Calculated properties

G0W0@ωB97X-D3(BJ)//ωB97X-D3(BJ) gives gaseous TeMeBr (name: bromo(methyl)tellurium) a binding energy of occupied level 1 (counted from the highest, with levels of like energy grouped) of 8.1 eV.

G0W0@ωB97X-D3(BJ)//ωB97X-D3(BJ) predicts that gaseous FeI2(CO) (name: carbonyldiiodoiron) (remark: not checked against measurements) has a binding energy of occupied level 1 (counted from the highest, with levels of like energy grouped) of 9.5 eV, a binding energy of occupied level 2 (counted from the highest, with levels of like energy grouped) of 9.6 eV, a binding energy of occupied level 3 (counted from the highest, with levels of like energy grouped) of 9.7 eV, a binding energy of occupied level 4 (counted from the highest, with levels of like energy grouped) of 9.7 eV, a binding energy of occupied level 5 (counted from the highest, with levels of like energy grouped) of 9.8 eV and a binding energy of occupied level 6 (counted from the highest, with levels of like energy grouped) of 10.0 eV.

G0W0@ωB97X-D3(BJ)//ωB97X-D3(BJ) predicts that gaseous Si2H3 (name: disilenyl radical) (remark: not checked against measurements) has a binding energy of occupied level 1 (counted from the highest, with levels of like energy grouped) of 8.6 eV, a binding energy of occupied level 2 (counted from the highest, with levels of like energy grouped) of 8.9 eV, a binding energy of occupied level 3 (counted from the highest, with levels of like energy grouped) of 9.1 eV, a binding energy of occupied level 4 (counted from the highest, with levels of like energy grouped) of 10.9 eV, a binding energy of occupied level 5 (counted from the highest, with levels of like energy grouped) of 11.1 eV and a binding energy of occupied level 6 (counted from the highest, with levels of like energy grouped) of 13.0 eV.

G0W0@ωB97X-D3(BJ)//ωB97X-D3(BJ) gives gaseous Ga(NH2)(NHtBu)2 (name: amidobis(tert-butylamido)gallium) a binding energy of occupied level 1 (counted from the highest, with levels of like energy grouped) of 8.2 eV.

G0W0@ωB97X-D3(BJ)//ωB97X-D3(BJ) gives gaseous BH(NMe2)2 (name: bis(dimethylamino)borane) a binding energy of occupied level 1 (counted from the highest, with levels of like energy grouped) of 8.1 eV, a binding energy of occupied level 2 (counted from the highest, with levels of like energy grouped) of 9.9 eV, a binding energy of occupied level 3 (counted from the highest, with levels of like energy grouped) of 12.0 eV, a binding energy of occupied level 4 (counted from the highest, with levels of like energy grouped) of 12.5 eV, a binding energy of occupied level 5 (counted from the highest, with levels of like energy grouped) of 13.1 eV and a binding energy of occupied level 6 (counted from the highest, with levels of like energy grouped) of 13.9 eV.

G0W0@ωB97X-D3(BJ)//ωB97X-D3(BJ) gives gaseous TiCp(OMe)3 (name: (cyclopentadienyl)trimethoxotitanium) (remark: not checked against measurements) a binding energy of occupied level 1 (counted from the highest, with levels of like energy grouped) of 8.8 eV, a binding energy of occupied level 2 (counted from the highest, with levels of like energy grouped) of 9.0 eV, a binding energy of occupied level 3 (counted from the highest, with levels of like energy grouped) of 9.7 eV, a binding energy of occupied level 4 (counted from the highest, with levels of like energy grouped) of 10.1 eV, a binding energy of occupied level 5 (counted from the highest, with levels of like energy grouped) of 10.7 eV and a binding energy of occupied level 6 (counted from the highest, with levels of like energy grouped) of 11.0 eV.

G0W0@ωB97X-D3(BJ)//ωB97X-D3(BJ) gives gaseous Ir(NH2)2 (name: diamidoiridium) (remark: not checked against measurements) a binding energy of occupied level 1 (counted from the highest, with levels of like energy grouped) of 8.0 eV, a binding energy of occupied level 2 (counted from the highest, with levels of like energy grouped) of 8.4 eV, a binding energy of occupied level 3 (counted from the highest, with levels of like energy grouped) of 8.6 eV, a binding energy of occupied level 4 (counted from the highest, with levels of like energy grouped) of 9.1 eV, a binding energy of occupied level 5 (counted from the highest, with levels of like energy grouped) of 9.6 eV and a binding energy of occupied level 6 (counted from the highest, with levels of like energy grouped) of 9.9 eV.

G0W0@ωB97X-D3(BJ)//ωB97X-D3(BJ) gives gaseous GeMe2Br2 (name: dibromodimethylgermane) a binding energy of occupied level 1 (counted from the highest, with levels of like energy grouped) of 10.4 eV, a binding energy of occupied level 2 (counted from the highest, with levels of like energy grouped) of 10.4 eV, a binding energy of occupied level 3 (counted from the highest, with levels of like energy grouped) of 10.8 eV, a binding energy of occupied level 4 (counted from the highest, with levels of like energy grouped) of 12.2 eV, a binding energy of occupied level 5 (counted from the highest, with levels of like energy grouped) of 12.3 eV and a binding energy of occupied level 6 (counted from the highest, with levels of like energy grouped) of 14.8 eV.